{"compound": "Al(hfac)Cl adsorbed on Al/Cu-terminated η2-CuAl(001) (axes b < c < a)", "system": "hfac: hexafluoroacetylacetonate", "method": "rev-vdW-DF2", "shortest interfacial Al–Cu bond, adsorbate Al to surface Cu [Å]": 2.35, "shortest bond from adsorbate Al to surface Al [Å]": 2.88, "shortest interfacial O–Al bond, adsorbate O to surface Al [Å]": 1.91, "shortest interfacial C–Al bond, adsorbate C to surface Al [Å]": 2.16, "Al–Cl bond length in the adsorbate [Å]": 2.11, "longest Al–O bond in the adsorbed species [Å]": 1.88}